DFT results

We ran r2SCAN on La₃Cu₃BiSb₃ (space group C2, #5) and found that its elastic shear modulus is 48 GPa and its Young's modulus E is 117 GPa.
We ran PBEsol on LaAsO (space group Cmcm, #63) and found that its elastic shear modulus is 41 GPa and its Young's modulus E is 104 GPa.
When K₂Mg₃Te₄ (space group Pm, #6) is calculated with r²SCAN+rVV10, the elastic shear modulus is 10 GPa and the Young's modulus E is 25 GPa.
We ran r²SCAN+rVV10 on BaBiO₂Br (space group Pnma, #62) and found that its elastic shear modulus is 25 GPa and its Young's modulus E is 62 GPa.